DFT (r2SCAN) run on hexagonal Hf6NiAl2 (P-62m), temperature: 300 finished: four-phonon scattering fraction for heat-carrying modes at 300 K from the Boltzmann transport equation with r2SCAN = 9.3 %, r2SCAN BTE mean free path Λ50 at 50% thermal conductivity accumulation at 300 K = 27.4 nm